Simulation summary

According to r2SCAN+rVV10, initially bare Cu(100), after adsorbing 7.9 Cl per nm² (1.01 nm² cell) (remark: from a provisional projection) has a mean ICOHP of the intact back bonds to Cu before the modification (surface Cu bonded to 2 Cl of the added atoms) of -0.91 eV and a mean ICOHP of the intact back bonds to Cu after the modification (surface Cu bonded to 2 Cl of the added atoms) of -0.81 eV.